Simulation summary

## CuGe₄Hf₂ [Cmcm], r2SCAN-relaxed structure, c < a < b
hybrid DFT (HSE06) results
resistivity–mean free path product for transport along a, constant-λ approximation: 16.4 ×10⁻¹⁶ Ω m²
ρ₀λ product along b (constant mean free path approximation): 47.4 ×10⁻¹⁶ Ω m²
product of bulk resistivity and electron mean free path for current along c, with constant mean free path: 19.1 ×10⁻¹⁶ Ω m²
ρ·λ (constant-MFP model, with ρ taken as 3/Tr σ): 22.3 ×10⁻¹⁶ Ω m²

## Al₇N₈Sc [Cm], Re at the Sc position, ordered alloy, elemental reference states for all atomic chemical potentials
rev-vdW-DF2 with HSE06 band edges results
remark: not checked against measurements
formation energy (EF = Eg/2): 6.12 eV
ground-state defect charge for EF − EV = Eg/2: 1 e

## low-density non-crystalline InGaZnO₄ (mass density 5.24 g/cm³), O atom (bonded to 2 In and 1 Ga; 3.86 Å from the defect) at an O vacancy (charge +2; the missing O was bonded to 1 In and 3 Zn; nearest metals In at 2.2 Å, Zn at 2.3 Å, Zn at 2.4 Å, Zn at 2.5 Å and Ga at 3.6 Å)
HSE06 on r2SCAN geometries results
remark: such values missed their lab check; a learned potential made the glass; includes a lasting rearrangement of the glass
C_Q (e²qQ/h) of ¹⁷O: 5.74 MHz

## (001)-oriented SrRuO₃/P4mm-BaTiO₃/SrRuO₃ heterostructure with RuO₂-terminated electrodes under short-circuit boundary conditions, monodomain ferroelectric of 17 cation planes with BaO terminations, biaxially strained by -2%, cubic-perovskite-type SrRuO₃ epitaxially strained to it, atomically sharp interfaces, planes counted from the interface with negative bound polarization charge
r2SCAN+rVV10 results
remark: not checked against measurements
cation–anion polar displacement along the film normal in cation plane 1: 0.10 Å
cation–anion polar displacement along the film normal in cation plane 2: 0.14 Å
cation–anion polar displacement along the film normal in cation plane 3: 0.13 Å
cation–anion polar displacement along the film normal in cation plane 4: 0.15 Å
cation–anion polar displacement along the film normal in cation plane 5: 0.13 Å
cation–anion polar displacement along the film normal in cation plane 6: 0.15 Å

## HF adsorption on clean Ia-3 In₂O₃(111), not dissociated, surface concentration 0.56E14 cm-2
RPA+rSE@PBEsol//r2SCAN+rVV10 results
remark: not checked against measurements; at best metastable, as a reacted form is lower in r2SCAN+rVV10
adsorption energy E_ads (negative = exothermic): -0.26 eV

## amorphous In-Zn-O with In:Zn = 2:1, O atom (bonded to 4 In; 3.63 Å from the defect) at an O vacancy holding one H (charge -1; as H on metal; the missing O was bonded to 3 In and 1 Zn; nearest metals Zn at 1.8 Å, In at 1.8 Å, In at 2.2 Å, Zn at 2.9 Å and In at 3.2 Å)
LAK on r2SCAN geometries results
remark: such values missed their lab check; a learned potential made the glass; it may ionize in a larger cell; metals trap two of the electrons, and in HSE06 such forms are almost never as stable as charge +1
C_Q (e²qQ/h) of ¹⁷O: -1.42 MHz

## amorphous In-Ga oxide (In:Ga = 3:1), O atom (neighbours Ga at 1.86 Å (which has 4 O), In at 2.16 Å (5 O), In at 2.26 Å (6 O); 2.71 Å from the defect) at an O vacancy holding one H (charge -1; as H on metal; the missing O was bonded to 2 In and 2 Ga; nearest metals Ga at 2.0 Å, In at 2.2 Å, In at 2.4 Å, Ga at 2.5 Å and Ga at 3.3 Å)
LAK ΔSCF on r2SCAN geometries results
remark: not checked against measurements; a learned potential made the glass; it may ionize in a larger cell; metals trap two of the electrons, and in HSE06 such forms are almost never as stable as charge +1; includes a lasting rearrangement of the glass; without the cell's charged background, about 0.2 eV higher per unit of positive charge
O 1s core-level binding energy shift relative to the O average in the defect-free film: 0.51 eV

## AlNi [Pm-3m], Ru at the Ni position, element-rich limits at μi = μi(pure element) or where a vacancy formation energy reaches zero, other compounds neglected
DFT (r2SCAN) results
remark: not checked against measurements
solution energy of Ru under Ni-rich conditions, relative to bulk Ru: -0.09 eV
solution energy of Ru under Al-rich conditions, relative to bulk Ru: -1.14 eV

## amorphous InGaZnO₄ capped with amorphous Al₂O₃, Zn atom (bonded to 4 O at 1.93 to 2.09 Å; 2.1 Å from the defect's centre; 6.8 Å into the amorphous InGaZnO4 from the interface) at an O vacancy (charge +2; 6.4 Å into the amorphous InGaZnO4 from the interface) in a stack
HSE06 ΔSCF results
remark: atoms' shifts narrowly missed their lab check; one small model of the interface; includes a wider rearrangement of the stack; atoms move off their sites; the defect has rebonded away from its first site
defect-induced shift in the Zn 2p binding energy of the same atom: 0.89 eV

## polar orthorhombic (Pca21) ZrO2 with Sr on 6.25% of the cation sites and compensating vacancies on 3.12% of the O sites, with the dopants filling adjacent cation planes in turn, normal to the polar phase's c axis, stress-free, Zr30Sr2O62 cell, single domain, axis 1 the long one and 3 along the polarization as counted from fluorite
DFT (r2SCAN) results
remark: not checked against measurements
elastic constant C44: 72 GPa
elastic constant C55: 63 GPa
elastic constant C66: 92 GPa

## gaseous Sc(NH2), name: amidoscandium
B2GP-PLYP-D3(BJ)//ωB97X-D3(BJ) results
remark: spin-contaminated
electronic energy difference (triplet minus singlet): 0.36 eV

## amorphous phase of In-Ga-Zn-O with 4:2:3 cation stoichiometry, Zn atom (bonded to 4 O; to 5 O without the defect; 2.83 Å from the defect) at an O vacancy holding one H (charge +1; as H on metal; the missing O was bonded to 1 In, 1 Ga and 2 Zn; nearest metals Ga at 1.7 Å, Zn at 2.1 Å, In at 2.5 Å, Zn at 2.8 Å and Zn at 3.5 Å)
HSE06 on r2SCAN geometries results
remark: such values missed their lab check; a learned potential made the glass; the sign means little, as η is near 1
electric quadrupole interaction constant C_Q(⁶⁷Zn): -25.1 MHz

## m-ZrO₂(-111) hydroxylated with 4.5 bridging OH nm⁻², reaction MoO2Br2 → MoO2Br* + Br*, in-plane cell area 1.33 nm²
ωB97M-V//r2SCAN+rVV10 results
remark: r2SCAN+rVV10 missed its lab check on barriers; an approximate top, which may be no true saddle; an unconfirmed saddle
saddle-point energy relative to the isolated reactants: -2.72 eV

## gaseous Mg(OMe)2, name: dimethoxomagnesium
ωB97X-D3(BJ) results
net atomic charge of magnesium in the Hirshfeld scheme: 0.82 e
Hirshfeld charge per OMe ligand: -0.41 e

## gas-phase dissociative electron attachment e⁻ + SeCl(OiPr) → SeCl⁻ + OiPr
PBE0-D3(BJ)//ωB97X-D3(BJ) results
remark: not checked against measurements
thermochemical threshold Eth(0 K): -0.04 eV

## Al(100) slab [Fm-3m], unreconstructed surface
r2SCAN+rVV10 on rescaled PBEsol geometries results
remark: not checked against measurements
surface energy per unit area: 1.25 J m⁻²
measured: Al (Fm-3m): mean surface energy = 0.98 J/m² (solid-vapor surface)

## adsorbate-free Cu(111), surface Cu atom (bonded to 9 Cu, and to Al of the adsorbate; level with the adsorbate-free surface's top heavy atom; one of 2 alike) beside intact adsorbed AlMe2Cl, coverage 1.14 × 10¹⁴ cm⁻²
r2SCAN+rVV10 results
shortest Cu–Cu bond length: 2.50 Å
max. Cu-Cu bond distance: 2.54 Å
bond length between surface Cu and adsorbate Al: 2.64 Å

## dipolar dissociation (DD) channel e⁻ + Sn(GeH₃)Cl₃ → Cl⁻ + [Sn(GeH₃)Cl₂]⁺ + e⁻ (gas phase)
B2GP-PLYP-D3(BJ)//ωB97X-D3(BJ) results
remark: not checked against measurements
thermochemical threshold Eth(0 K): 7.62 eV

## substitutional tin on an tantalum site in a-TaC, mean of the per-site values
PBEsol on r2SCAN geometries results
remark: not checked against measurements; a learned potential made the glass
substitutional defect formation energy (bulk Sn and bulk Ta reservoirs): 3.86 eV

## extra Bi atom in organosilicate glass (SiCOH) with CH₂ as a quarter of its bridges, in the 0 charge state, mean over the most stable site of each cell
DD-PBE0 on r2SCAN geometries results
remark: not checked against measurements; the glass is a bond-switching model
solution energy (atomic Bi reference): 0.13 eV

## the gas-phase dissociation TaCl3(OtBu) → TaCl2(OtBu) + Cl
PBE0-D3(BJ)//ωB97X-D3(BJ) results
remark: not checked against measurements
energy required to break the bond at T = 0 K: 4.37 eV

## gaseous ScCp2, name: bis(cyclopentadienyl)scandium
r2SCAN-D4//ωB97X-D3(BJ) results
remark: not checked against measurements; a ground state's spin is unsure; more diffuse functions might bind the anion more; the ion is at best metastable
adiabatic electron affinity: 0.22 eV
anion vertical detachment energy: 0.32 eV

## pseudomorphic Os overlayer on Ag(110)
r2SCAN+rVV10 results
remark: this method missed its lab check on wetting; two layers have merged into one denser, buckled layer
layer 3 addition energy per atom, relative to the equilibrium bulk metal: 0.84 eV

## thermal ALD of Ru on Ru(0001) from RuO4, then CH3CH2OH, doses: 10 Pa for 2 s then 100 Pa for 10 s, with 5 s purges
a mean-field microkinetic model on optB88-vdW//rev-vdW-DF2 (worse than guessing on published processes) results
remark: this model missed its lab check; no growth of Ru, with solid RuO2 favoured; that may be false, as this functional puts deposition too far uphill
net GPC (Ru, 200 °C): 0.00 atoms/nm²
net GPC (Ru, 300 °C): 0.00 atoms/nm²
net GPC (Ru, 400 °C): 0.00 atoms/nm²

## c-Si, In at a substitutional site complexed with the O interstitial, charge state +1, Cs symmetry
DFT (r2SCAN) results
remark: the structure may be metastable in r2SCAN
mean O–Si distance over 2 neighbors of the defect O atom in a 64-site cell with one k-point: 1.654 Å
total magnetic moment (spin contribution): 0 Bohr magnetons

## Sn–N bond cleavage in Sn(OH)₃-NHSn(OH)₃ (a cluster model of an oxidized tin nitride surface) by HF₂⁻ in aqueous solution, 3 additional explicit water molecules, 1 M etchant, pathway in which the metal first binds the incoming group
ωB97M-V/SMD//B3LYP-D4 results
remark: this method missed its lab check; the metal has fewer neighbors than in many solids, so may react far more easily than its film; the metal may hold too few waters; ωB97M-V's barriers on metals are below measured ones; forms with a further bridge, which can be much lower, were left out
Gibbs free energy of activation ΔG‡ at 25 °C for the greatest climb from the reactants or any previously reached minimum: 57.2 kJ/mol
per-bond log10 TST rate (rate in s⁻¹) for 1 M etchant at T = 25 °C: 2.8

## single Cu adatom on graphene under 3% of biaxial tension
r2SCAN+rVV10 results
nearest-neighbor C distance at the lowest-energy site: 2.11 Å
height above the topmost atom of the clean surface at the most stable adsorption site: 2.03 Å
Bader charge q in the most favorable site: 0.19 e
adatom local spin magnetic moment, magnitude, by Hirshfeld analysis at the energetically most favourable site: 0.69 Bohr magnetons

## Cl_O in amorphous In-Ga-Zn-O (In:Ga:Zn = 3:2:1), parent site O, CN = 3: Ga (1.84 Å), In (2.08 Å), In (2.11 Å)
DD-PBE0 results
remark: a learned potential made the glass; not checked against measurements; one site in one model
reaction energy Er for occupying the vacant O site from ½Cl₂ (charge state going from 0 to +1, electron chemical potential at the CBM, negative if downhill): -1.32 eV
reaction energy Er for occupying the vacant O site from ½Cl₂ (charge state going from +2 to +1, electron chemical potential at the CBM, negative if downhill): -1.40 eV

## 4H-CSi, N interstitial complexed with the N interstitial, 4H polytype, charge -1, spin 1/2, about C1 symmetry, nucleus: N with 1 C at 1.40 Å and 2 Si at 1.68 to 1.76 Å, part of the defect, 2.17 Å from the atom with the most spin
r2SCAN on HSE06 geometries results
remark: this charge is never the stable one
CQ(¹⁴N): 2.34 MHz
spin-up minus spin-down electron count in the atom's Voronoi cell: 0.075 electrons

## gaseous Ni(C2H4)(CO)3⁺, doublet, cation of: tricarbonyl(ethylene)nickel
ωB97X-D3(BJ) results
net atomic charge of nickel in the Hirshfeld scheme: 0.16 e
ethylene ligand charge (Hirshfeld): 0.24 e
minimum Hirshfeld fragment charge of one carbonyl ligand: 0.19 e
most positive Hirshfeld charge on a single CO ligand: 0.21 e
Hirshfeld spin population ρ_spin(Ni): 0.96
Hirshfeld spin population on the ethylene ligand: 0.00

## SiF₃-SiH₃ + CH3CO3H reaction (aqueous Si-Si oxidation, cluster model of Si), microsolvated by 3 additional H2O, c(etchant) = 1 mol/L, oxidation in multiple steps
ωB97M-V/SMD//B3LYP-D4 results
remark: this method missed its lab check
gas-phase electronic contribution to the activation free energy at 25 °C: 11.8 kJ/mol
continuum solvation correction ΔΔG_solv to the free-energy barrier at 25 °C: -16.9 kJ/mol
ZPE contribution to ΔG‡ at 25 °C: 3.1 kJ/mol
thermal enthalpy contribution to ΔG‡ at 25 °C: -0.8 kJ/mol
entropic contribution (−TΔS‡) to the Gibbs free energy of activation at 25 °C: 55.2 kJ/mol

## gas-phase dissociation Hf(MeCp)2Me(OMe)⁺ → Hf(MeCp)2Me⁺ + OCH3
ωB97M-V//ωB97X-D3(BJ) results
remark: not checked against measurements
D(0 K): 2.51 eV